[optPBE-vdW] Ge2HfTaV2 (P4mm, tetragonal): density of states within about 0.4 eV of the Fermi level = 0.502 states/eV per atom
[r2SCAN meta-GGA] Hf3Nb6Al5Hg (Pmc21), far pair: density of states within about 0.4 eV of the Fermi level = 0.704 states/eV per atom, interaction energy of the pair (negative for attraction) = -0.026 eV